Relaxed structures from a DFT study of these cases:
- C on O's site with added H near the interface of amorphous HfO2 on amorphous InGaZnO4
- C on O's site near the interface of amorphous HfO2 on amorphous InGaZnO4

They can include metastable forms and reference structures, such as a clean host or a free molecule. Learned potentials proposed many of the starting structures, and made any amorphous part.

A periodic cell (CGa20Hf40In20O159Zn20, charge +4), relaxed in r2SCAN:
260
Lattice="11 0 0 0 11 0 0 0 26.3517" pbc="T T T"
O 6.014 8.277 0.073
In 1.809 9.253 0.146
O 7.741 1.026 0.154
O 4.349 5.571 0.405
O 4.852 0.022 0.6
Ga 0.827 4.243 0.674
O 3.418 8.087 0.724
In 9.489 2.093 0.824
Zn 5.071 1.933 1.02
O 10.394 5.622 0.953
O 0.144 8.133 1.193
Zn 6.855 7.162 1.45
O 7.146 5.183 1.698
In 4.919 9.346 1.749
O 7.205 9.828 1.696
In 9.344 9.394 1.823
In 1.816 1.043 1.926
O 0.596 2.737 1.944
O 1.772 5.199 1.968
Zn 7.286 0.68 2.099
In 3.606 6.423 2.175
O 8.653 7.382 2.227
O 2.024 10.046 2.155
O 3.513 2.162 2.287
Ga 8.918 5.383 2.272
Ga 0.534 6.633 2.32
O 9.379 0.517 2.428
O 6.196 2.103 2.721
O 9.129 3.472 2.651
O 5.354 7.512 2.711
Zn 2.833 3.798 2.988
Zn 6.231 4.095 3.066
O 1.906 7.434 3.225
O 4.472 4.779 3.461
O 10.356 5.829 3.585
Ga 1.403 9.131 3.61
In 0.104 3.783 3.756
O 10.447 9.175 3.763
Zn 4.482 1.686 3.89
O 4.885 9.777 4.023
O 1.25 0.845 4.127
Zn 8.333 2.489 4.19
In 10.247 0.28 4.34
O 7.664 5.989 4.43
In 9.15 7.49 4.495
C 4.949 10.893 4.576
O 1.912 4.003 4.72
In 5.753 7.288 4.734
O 6.884 3.417 4.986
O 3.679 6.799 5.023
O 7.379 8.615 4.974
O 8.299 0.656 5.212
O 10.108 2.775 5.28
O 1.94 9.361 5.371
In 3.769 4.758 5.567
O 5.634 0.005 5.711
O 4.196 2.587 5.769
Ga 7.372 4.934 5.901
Ga 7.315 10.131 5.896
In 1.748 0.372 6.131
Zn 5.983 2.136 6.238
Ga 2.888 7.95 6.167
O 5.72 5.659 6.287
O 10.665 10.915 6.394
O 9.902 7.494 6.451
Ga 10.958 3.246 6.845
O 4.612 8.402 6.87
Zn 0.108 8.912 6.988
Ga 8.975 0.882 7.078
O 1.385 2.106 7.373
O 8.457 4.857 7.378
O 7.301 1.906 7.534
Zn 3.218 2.667 7.539
O 0.197 4.904 7.535
O 1.745 7.608 7.529
O 8.307 10.17 7.458
O 3.36 4.632 7.735
Ga 9.79 6.142 7.665
Zn 5.553 6.882 7.751
O 2.783 10.612 7.841
O 9.843 2.23 8.065
Ga 4.349 9.716 8.086
Zn 1.821 5.788 8.234
O 5.873 10.484 8.548
O 7.21 7.281 8.654
O 0.212 9.671 8.79
In 7.983 3.354 8.915
O 4.306 2.527 9.126
In 7.485 9.242 9.164
Zn 5.794 1.244 9.301
In 0.42 1.681 9.368
Ga 4.475 4.427 9.434
O 4.589 6.359 9.36
O 10.111 6.818 9.417
Ga 1.933 9.792 9.495
O 3.659 8.999 9.838
O 6.322 4.42 9.934
Ga 10.602 8.524 10.098
O 2.056 5.947 10.193
O 7.342 1.788 10.304
O 1.832 0.409 10.351
O 1.569 3.012 10.445
Ga 3.319 7.213 10.535
O 9.066 3.981 10.553
In 6.442 6.614 10.552
O 9.029 9.343 10.686
Ga 9.63 5.693 10.838
O 6.348 8.851 10.942
O 4.936 0.645 11.045
O 10.196 1.326 10.996
O 1.28 8.502 10.962
In 3.297 1.875 11.07
O 3.75 4.113 11.34
Ga 4.853 9.867 11.262
Ga 1.735 4.569 11.407
In 8.399 0.437 11.499
O 8.214 6.516 11.643
Zn 6.82 3.161 11.701
O 10.987 5.078 11.904
O 4.624 6.823 11.894
Zn 0.788 0.501 12.044
In 9.83 3.069 12.418
Ga 4.47 5.168 12.703
O 10.923 9.936 12.743
In 8.595 8.486 12.777
O 4.079 9.364 12.805
O 7.996 2.064 12.939
O 2.683 1.042 13.029
O 6.12 4.392 13.017
Ga 0.982 8.414 12.956
O 10.379 7.412 13.242
O 7.923 10.446 13.229
O 1.73 4.072 13.299
O 1.942 6.807 13.305
O 0.051 1.746 13.475
Zn 5.403 8.139 13.489
Zn 7.639 5.684 13.608
O 7.121 7.533 13.807
O 9.392 4.576 13.878
Hf 0.213 5.683 14.005
Zn 3.227 10.377 14.195
Hf 1.853 2.391 14.314
Zn 10.542 10.869 14.303
O 4.143 5.505 14.486
O 1.78 8.903 14.719
Hf 7.638 0.962 14.776
O 5.94 2.261 15.148
Hf 2.893 7.146 15.172
O 4.637 8.155 15.301
Hf 5.399 4.171 15.403
O 7.133 5.135 15.525
O 9.189 0.002 15.613
O 0.895 0.269 15.68
O 8.824 2.45 15.719
O 3.384 2.846 15.708
O 1.595 5.617 15.695
O 10.148 6.039 15.768
O 0.682 2.792 15.856
O 6.301 10.835 15.853
O 3.646 10.732 16.009
Hf 8.962 4.42 16.103
Hf 4.737 1.258 16.534
Hf 10.356 1.369 16.737
Hf 5.709 9.071 16.752
Hf 1.135 9.619 16.812
O 7.381 8.058 16.943
O 2.26 7.773 17.076
O 10.652 8.181 17.153
Hf 0.486 6.322 17.34
Hf 1.895 3.36 17.407
O 5.308 4.329 17.356
O 10.738 4.221 17.495
O 8.164 4.689 17.919
O 4.944 7.412 17.909
O 10.465 10.587 17.904
O 5.917 1.487 18.124
Hf 8.92 8.746 18.149
O 3.473 2.232 18.22
Hf 6.591 6.136 18.163
O 9.274 1.959 18.348
O 2.261 10.195 18.303
O 1.006 1.882 18.396
O 2.005 5.14 18.467
O 5.046 9.916 18.552
O 7.894 10.386 18.656
Hf 3.463 8.464 19.006
Hf 5.187 3.218 19.173
Hf 9.727 3.811 19.245
O 10.504 6.044 19.242
O 7.995 7.193 19.202
Hf 2.502 0.791 19.625
Hf 9.536 0.424 19.66
O 5.719 5.31 19.723
O 1.587 7.756 19.691
Hf 6.237 0.206 19.796
O 9.89 8.793 20.012
O 6.763 2.536 20.245
Hf 1.293 5.735 20.314
O 4.481 1.233 20.375
O 8.552 4.794 20.517
O 0.409 0.152 20.581
O 0.392 3.956 20.607
O 2.886 9.905 20.623
O 4.175 7.583 20.682
O 9.583 2.232 20.779
O 4.059 3.792 20.762
Hf 9.171 6.714 20.852
O 8.012 0.168 21.003
Hf 0.708 9.096 21.031
O 2.191 1.931 21.336
O 5.893 9.862 21.479
Hf 4.591 5.671 21.57
O 0.075 6.933 21.729
Hf 0.298 2.217 21.829
Hf 7.521 3.546 21.772
O 2.456 5.859 21.949
O 7.821 7.773 21.89
Hf 4.074 9.164 22.238
Hf 4.049 2.279 22.278
O 6.42 5.179 22.286
Hf 7.803 9.724 22.405
O 1.972 8.616 22.613
O 9.965 9.515 22.601
O 3.943 0.149 22.859
O 6.09 2.381 22.925
O 8.841 5.541 22.882
O 4.965 7.364 23.136
O 4.07 4.222 23.177
O 8.658 2.809 23.294
O 0.478 0.771 23.449
Hf 1.444 6.859 23.393
O 0.337 3.375 23.487
Hf 7.177 6.667 23.572
O 8.378 0.064 24.096
O 7.156 8.729 24.134
O 3.159 2.078 24.263
Hf 9.615 4.367 24.326
Hf 10.303 10.385 24.379
Hf 7.226 1.933 24.573
O 0.009 5.998 24.624
O 3.745 9.206 24.645
O 5.974 0.263 24.695
O 2.848 6.227 24.705
Hf 3.977 0.199 24.868
O 5.829 5.751 24.866
O 0.48 8.634 24.933
Hf 1.11 2.013 24.967
Hf 3.902 4.242 25.132
O 8.429 6.371 25.296
Hf 4.478 7.302 25.282
O 8.158 3.543 25.622
O 5.462 2.969 25.792
Hf 7.137 9.963 25.783
O 10.667 3.325 25.902
Hf 10.091 7.255 25.89
O 10.705 0.752 25.962
O 2.201 3.568 26.014
O 9.13 9.232 26.02
O 2.218 0.386 26.094
Zn 6.676 4.662 26.233

A periodic cell (CGa20Hf40In20O159Zn20, charge +4), relaxed in r2SCAN:
260
Lattice="11 0 0 0 11 0 0 0 26.3517" pbc="T T T"
O 5.962 8.336 0.009
O 7.801 1.054 0.124
In 1.861 9.2 0.176
O 10.944 0.933 0.257
O 4.516 5.4 0.335
O 5.017 10.965 0.416
O 3.409 7.911 0.644
Ga 0.853 4.463 0.751
Zn 4.95 1.901 0.859
In 9.385 2.298 0.875
O 10.425 5.655 0.948
Zn 6.817 7.161 1.271
O 0.231 8.305 1.393
O 8.697 7.355 1.633
O 7.238 9.849 1.621
In 1.535 1.034 1.689
O 7.112 5.198 1.684
In 4.763 9.325 1.655
In 9.267 9.404 1.893
O 3.332 2.058 2.032
Zn 7.183 0.683 2.051
O 0.804 3.11 2.126
O 1.789 5.658 2.067
In 3.796 6.197 2.075
O 2.609 10.095 2.05
Ga 8.922 5.53 2.181
O 6.039 2.118 2.525
O 9.144 3.68 2.603
O 5.383 7.447 2.612
Ga 0.666 7.017 2.707
O 8.991 0.959 2.936
Zn 2.626 3.648 2.94
Zn 6.175 4.022 2.911
O 4.377 4.512 3.417
Zn 4.325 1.549 3.572
O 10.278 6.068 3.608
O 0.956 0.439 3.696
Ga 1.812 9.777 3.684
O 5.25 9.767 3.759
In 10.927 3.98 3.852
O 9.694 9.284 3.9
Zn 8.32 2.465 3.982
O 1.377 8.044 4.059
C 5.017 10.869 4.293
O 7.664 5.917 4.393
In 5.686 7.125 4.642
In 10.068 0.224 4.701
O 1.771 4.051 4.687
O 3.619 6.681 4.699
In 9.083 7.502 4.767
O 6.846 3.192 4.942
O 10.015 2.679 5.246
O 2.821 9.876 5.234
O 7.208 8.294 5.424
O 5.552 0.062 5.488
O 3.739 2.244 5.505
In 3.595 4.63 5.518
Ga 2.838 8.017 5.694
Ga 7.265 4.769 5.789
O 8.272 0.17 5.974
Zn 5.577 2.088 6.037
Ga 6.921 9.91 6.073
In 2.207 0.726 6.166
O 5.61 5.476 6.227
O 0.262 10.763 6.375
O 9.774 7.679 6.716
O 4.621 8.215 6.652
Ga 10.599 3.224 6.931
Zn 0.284 8.919 6.96
O 1.78 7.67 7.152
O 8.299 4.801 7.316
O 10.949 4.957 7.427
O 1.031 2.075 7.515
Ga 8.132 1.009 7.594
O 3.117 4.671 7.591
Zn 5.817 6.874 7.592
O 6.592 2.058 7.675
Ga 9.487 6.224 7.792
Ga 4.562 9.534 7.886
O 6.37 9.997 7.885
O 3.241 10.819 7.859
Zn 1.605 5.924 7.962
O 9.399 2.319 8.063
Zn 2.188 3.152 8.592
O 7.552 7.084 8.593
O 0.528 9.621 8.881
In 10.841 0.884 9.038
In 7.789 3.583 9.026
O 8.751 10.931 8.953
Zn 5.463 1.605 9.238
Ga 4.257 4.768 9.237
O 4.704 6.621 9.175
In 7.911 9.037 9.175
O 4.002 2.893 9.349
Ga 2.29 10.109 9.328
O 10.36 6.729 9.419
O 3.792 9.038 9.7
O 6.124 4.585 9.949
O 2.47 5.651 9.965
Ga 10.994 8.374 10.172
O 1.706 0.524 10.26
O 7.064 2.009 10.315
O 1.415 3.073 10.409
Ga 3.277 7.265 10.478
O 4.662 0.566 10.634
In 6.424 6.649 10.572
O 9.024 4.049 10.655
O 6.463 8.903 10.71
O 9.37 9.004 10.739
O 10.111 1.331 10.939
Ga 9.688 5.738 10.879
O 1.631 8.188 11.069
Ga 4.959 9.861 11.132
In 3.142 1.958 11.192
In 8.229 0.546 11.274
Ga 1.718 4.556 11.441
O 8.226 6.533 11.643
Zn 6.711 3.297 11.782
O 4.598 6.852 11.812
O 3.489 4.027 11.928
O 0.165 5.436 11.867
Zn 0.671 0.491 11.952
In 9.793 3.017 12.431
In 8.776 8.479 12.727
O 0.128 9.804 12.669
Ga 4.413 5.303 12.822
O 4.403 9.562 12.808
O 7.849 2.081 12.885
O 2.526 1 13.024
Ga 1.127 8.268 13.026
O 7.918 10.452 12.99
O 6.139 4.578 13.06
O 1.204 3.812 13.416
O 2.108 6.654 13.419
O 10.483 7.414 13.441
O 10.749 1.504 13.479
Zn 7.781 5.761 13.646
Zn 5.641 8.389 13.62
O 7.285 7.623 13.836
O 9.446 4.543 13.861
Hf 0.293 5.612 14.083
Zn 3.26 10.378 14.125
Zn 10.349 10.633 14.161
Hf 1.514 2.134 14.443
Hf 7.454 0.92 14.636
O 4.269 5.519 14.659
O 1.935 8.855 14.697
O 5.707 2.232 15.041
Hf 3.031 7.107 15.275
O 4.734 8.222 15.338
Hf 5.649 4.209 15.354
O 7.358 5.127 15.547
O 8.973 10.824 15.458
O 0.731 0.255 15.561
O 8.527 2.322 15.687
O 6.104 10.803 15.728
O 2.981 2.651 15.783
O 1.675 5.604 15.794
O 10.218 5.954 15.84
O 0.237 2.761 15.933
O 3.358 10.77 16.003
Hf 9.16 4.257 16.146
Hf 4.554 1.259 16.505
Hf 10.064 1.156 16.592
Hf 1.302 9.681 16.743
Hf 5.862 9.04 16.815
O 7.521 8.02 16.925
O 2.396 7.822 17.121
O 10.793 8.218 17.116
O 5.401 4.268 17.294
Hf 1.778 3.325 17.446
Hf 0.573 6.35 17.4
O 10.861 4.3 17.621
O 8.284 4.622 17.907
O 5.073 7.391 17.901
O 10.47 10.571 17.854
O 5.859 1.447 18.04
Hf 9.039 8.738 18.141
O 3.463 2.244 18.228
Hf 6.73 6.097 18.156
O 9.333 1.964 18.3
O 2.268 10.242 18.341
O 2.09 5.112 18.521
O 5.086 9.901 18.547
O 1.023 1.945 18.633
O 7.933 10.369 18.586
Hf 3.535 8.463 18.989
Hf 5.199 3.2 19.113
O 8.093 7.173 19.194
Hf 9.803 3.786 19.282
O 10.576 6.084 19.298
Hf 6.286 0.242 19.745
Hf 9.632 0.418 19.657
Hf 2.503 0.828 19.674
O 5.798 5.269 19.681
O 1.658 7.732 19.674
O 9.969 8.847 20.004
O 6.798 2.478 20.164
Hf 1.376 5.723 20.348
O 4.502 1.243 20.364
O 8.596 4.781 20.505
O 0.448 0.131 20.647
O 4.24 7.576 20.649
O 2.911 9.873 20.626
O 4.094 3.796 20.722
O 0.399 3.997 20.722
O 9.624 2.218 20.78
Hf 9.247 6.7 20.879
O 8.079 0.143 20.95
Hf 0.806 9.064 21.016
O 2.192 1.938 21.428
Hf 4.666 5.672 21.542
O 5.922 9.908 21.472
Hf 7.549 3.51 21.715
O 0.154 6.977 21.742
O 7.87 7.829 21.839
Hf 0.306 2.268 21.911
O 2.525 5.892 21.975
Hf 4.089 2.306 22.244
O 6.513 5.181 22.245
Hf 4.111 9.164 22.22
Hf 7.787 9.756 22.403
O 2.009 8.629 22.657
O 10.008 9.474 22.663
O 3.936 0.188 22.811
O 8.975 5.634 22.835
O 6.143 2.377 22.853
O 4.152 4.23 23.124
O 5.033 7.354 23.061
O 8.691 2.909 23.292
Hf 1.46 6.866 23.439
O 0.416 3.439 23.549
Hf 7.285 6.69 23.524
O 0.349 0.864 23.644
O 8.457 0.105 24.09
O 7.239 8.733 24.137
O 3.177 2.157 24.308
Hf 9.659 4.471 24.383
Hf 10.317 10.297 24.365
O 6.049 0.276 24.549
Hf 7.266 1.963 24.541
O 3.883 9.192 24.527
O 0.065 6.034 24.721
O 2.921 6.19 24.682
Hf 4.023 0.188 24.791
O 5.941 5.805 24.809
O 0.511 8.592 25.014
Hf 1.155 2.108 25.064
Hf 3.901 4.204 25.072
O 8.518 6.345 25.226
Hf 4.553 7.294 25.168
O 5.506 2.933 25.669
O 8.19 3.571 25.661
Hf 7.133 10.023 25.777
O 2.228 0.262 25.893
O 10.707 3.39 25.948
O 9.196 9.33 26.042
O 2.205 3.694 26.09
Hf 10.066 7.281 26.052
Zn 6.631 4.649 26.219

A periodic cell (CGa20Hf40In20O159Zn20, charge +4), relaxed in r2SCAN:
260
Lattice="11 0 0 0 11 0 0 0 26.3517" pbc="T T T"
O 7.963 1.254 0.166
In 1.667 9.382 0.163
O 4.457 5.692 0.48
Ga 0.828 4.326 0.563
O 3.395 8.283 0.554
O 4.327 0.245 0.758
O 10.354 5.649 0.929
Zn 5.029 2.031 0.972
In 9.734 2.037 0.96
O 0.085 8.154 1.199
In 5.013 9.467 1.371
Zn 6.859 7.26 1.501
O 7.171 9.981 1.551
O 7.202 5.301 1.687
O 1.803 5.425 1.735
O 0.607 2.862 1.934
In 9.392 9.465 1.888
Zn 7.354 0.837 1.981
In 3.565 6.741 2.037
O 1.613 10.245 2.092
In 1.922 1.216 2.195
O 3.516 2.452 2.211
Ga 8.979 5.412 2.235
Ga 0.526 6.696 2.319
O 8.622 7.49 2.35
O 9.361 0.529 2.615
O 6.233 2.194 2.702
O 9.099 3.523 2.723
O 5.302 7.809 2.73
Zn 2.895 4.177 2.775
Zn 6.443 4.245 3.116
O 1.904 7.588 3.145
O 10.367 5.866 3.572
Ga 1.373 9.256 3.63
O 4.631 4.541 3.714
O 4.348 10.716 3.683
Zn 4.621 2.447 3.84
In 0.091 3.768 3.825
O 10.45 9.222 3.885
C 5.459 10.716 3.91
O 1.194 1.074 4.193
Zn 8.299 2.551 4.278
O 1.938 4.253 4.466
O 7.583 5.894 4.508
In 9.137 7.46 4.529
In 10.28 0.331 4.616
In 5.747 7.151 4.728
O 3.682 6.791 4.882
O 7.34 8.591 4.914
O 6.771 3.265 5.183
O 2.324 9.579 5.168
O 8.259 0.694 5.322
O 10.084 2.716 5.28
Ga 7.093 10.283 5.269
O 3.75 2.117 5.517
In 3.579 4.792 5.651
Ga 7.206 4.848 6.019
Ga 3.024 8.067 6.013
In 2.104 0.698 6.063
O 5.879 0.123 6.319
Zn 5.359 2.186 6.407
O 5.606 5.661 6.374
O 9.856 7.509 6.479
O 0.08 10.669 6.461
O 4.79 8.488 6.639
Zn 0.319 8.75 6.927
Ga 10.641 3.137 7.028
Ga 7.861 1.092 7.247
O 1.816 7.497 7.248
O 0.066 4.854 7.454
O 8.334 4.893 7.457
Ga 4.857 10.106 7.529
O 1.01 1.952 7.56
O 3.212 4.548 7.646
Ga 9.708 6.143 7.681
O 3.122 10.701 7.653
O 6.546 2.262 7.816
Zn 5.557 7.021 7.775
O 9.254 2.21 7.872
O 8.52 10.537 7.944
Zn 1.719 5.721 8.159
In 10.482 0.389 8.437
O 7.237 7.303 8.674
O 0.59 9.52 8.848
O 5.819 10.466 9.005
Zn 2.028 2.338 9.143
In 7.806 3.54 9.069
Ga 4.175 4.574 9.331
O 4.525 6.472 9.285
In 7.587 9.224 9.295
Ga 2.373 10.016 9.262
O 10.284 6.749 9.367
Zn 5.518 1.406 9.534
O 3.955 2.695 9.519
O 3.679 8.939 9.941
O 6.094 4.497 10.066
O 2.395 5.461 10.118
O 2.113 0.511 10.222
Ga 10.894 8.408 10.187
O 7.205 1.964 10.343
O 10.128 0.907 10.378
O 9.125 4.005 10.599
In 6.347 6.618 10.581
Ga 3.177 7.188 10.585
O 9.253 9.094 10.644
Ga 9.66 5.747 10.827
O 1.356 2.808 10.914
O 1.439 7.971 11.093
O 6.46 8.786 11.074
Ga 4.905 9.848 11.145
O 5.007 0.674 11.315
In 8.396 0.664 11.414
Zn 0.666 0.607 11.578
In 3.35 1.87 11.565
Ga 1.698 4.451 11.65
O 8.192 6.473 11.628
Zn 6.719 3.291 11.796
O 0.03 5.288 11.934
O 4.556 6.767 11.899
O 3.499 3.952 12.102
In 9.881 3.256 12.485
O 0.243 9.925 12.529
In 8.576 8.462 12.611
O 4.172 9.389 12.774
O 7.948 2.175 12.914
Ga 4.456 5.242 12.901
Ga 1.066 8.329 12.994
O 7.993 10.498 13.024
O 10.752 1.53 13.162
O 6.18 4.539 13.165
O 2.581 0.982 13.271
O 2.019 6.677 13.441
O 10.388 7.498 13.382
Zn 5.484 8.238 13.479
O 1.134 3.89 13.569
Zn 7.75 5.805 13.754
O 7.186 7.624 13.856
O 9.368 4.621 13.99
Zn 10.294 10.694 13.967
Hf 0.218 5.729 14.139
Zn 3.256 10.319 14.148
Hf 1.413 2.1 14.459
Hf 7.402 0.945 14.619
O 4.246 5.495 14.727
O 1.835 8.842 14.736
O 5.633 2.233 15.032
Hf 2.989 7.114 15.265
O 4.694 8.21 15.307
Hf 5.664 4.208 15.384
O 8.954 10.851 15.37
O 0.651 0.292 15.492
O 8.411 2.34 15.713
O 7.323 5.205 15.717
O 6.067 10.81 15.715
O 2.864 2.597 15.816
O 1.635 5.637 15.814
O 0.069 2.767 15.91
O 10.181 6.005 15.918
O 3.313 10.725 16.043
Hf 9.182 4.244 16.189
Hf 9.977 1.132 16.549
Hf 4.512 1.236 16.493
Hf 5.846 9.012 16.746
Hf 1.296 9.719 16.7
O 7.518 8.01 16.908
O 2.394 7.831 17.129
O 10.803 8.24 17.125
O 5.358 4.243 17.313
Hf 0.593 6.39 17.425
Hf 1.759 3.324 17.46
O 10.885 4.313 17.63
O 10.475 10.582 17.811
O 5.083 7.374 17.875
O 5.853 1.444 18.008
O 8.307 4.573 17.97
Hf 6.748 6.074 18.08
Hf 9.037 8.717 18.114
O 3.46 2.234 18.232
O 9.32 1.959 18.276
O 2.244 10.225 18.347
O 2.123 5.105 18.529
O 5.086 9.891 18.493
O 7.953 10.366 18.541
O 1.018 1.97 18.678
Hf 3.544 8.458 18.956
Hf 5.208 3.182 19.1
O 8.125 7.132 19.159
Hf 9.82 3.759 19.273
O 10.598 6.081 19.308
Hf 9.658 0.404 19.605
Hf 2.542 0.81 19.648
Hf 6.3 0.217 19.688
O 5.835 5.256 19.656
O 1.663 7.727 19.674
O 9.964 8.864 19.989
O 6.808 2.444 20.161
O 4.541 1.226 20.341
Hf 1.404 5.711 20.335
O 0.482 0.129 20.603
O 8.648 4.735 20.57
O 4.267 7.559 20.618
O 2.96 9.872 20.616
O 9.648 2.191 20.729
O 4.13 3.786 20.729
O 0.427 3.998 20.709
O 8.1 0.146 20.9
Hf 9.263 6.661 20.852
Hf 0.821 9.075 21
O 2.264 1.917 21.398
O 5.984 9.862 21.39
Hf 4.711 5.659 21.495
Hf 7.571 3.422 21.7
O 0.16 6.973 21.749
Hf 0.358 2.212 21.807
O 7.868 7.75 21.817
O 2.563 5.884 21.962
Hf 4.132 2.29 22.238
O 6.535 5.106 22.245
Hf 4.2 9.16 22.173
Hf 7.912 9.702 22.285
O 2.068 8.627 22.624
O 10.016 9.508 22.6
O 4.086 0.194 22.793
O 6.177 2.33 22.935
O 8.969 5.632 22.893
O 5.076 7.295 23.029
O 4.171 4.23 23.145
O 8.778 2.753 23.217
O 0.45 0.814 23.416
Hf 1.504 6.879 23.378
O 0.455 3.371 23.474
Hf 7.235 6.643 23.503
O 7.168 8.753 24.013
O 8.409 0.051 24.079
Hf 9.726 4.337 24.222
O 3.269 2.131 24.26
Hf 10.378 10.401 24.345
O 4.068 9.216 24.431
Hf 7.319 2.027 24.611
O 0.095 5.963 24.66
O 2.932 6.236 24.702
Hf 4.03 0.213 24.774
O 5.841 5.763 24.821
Hf 1.194 1.994 24.944
O 0.501 8.61 24.882
O 6.034 0.367 25.057
Hf 3.957 4.274 25.075
Hf 4.551 7.341 25.147
O 8.407 6.597 25.281
O 8.119 3.776 25.374
O 2.171 0.191 25.613
Hf 7.33 9.924 25.617
O 5.53 3.08 25.811
Hf 10.128 7.268 25.844
O 10.666 3.308 25.875
O 10.818 0.728 26.007
O 2.233 3.599 25.976
O 9.249 9.31 26.052
Zn 6.695 4.764 26.235
O 6.108 8.277 26.34
